Simulation summary

crystal  symmetry  system  functional  remark  net moment [μB/atom]
α-NaVO2  -  -1.5% isotropic strain within the (001) plane  DFT-PBE  not the ground state  0.5
HfVS4  #187  -  PBE+D3(BJ)  -  0.1
CoCu5  P4/mmm  -  DFT-PBE  -  0.3
KBa3V4O12  #47  -  DFT (r2SCAN)  -  0.1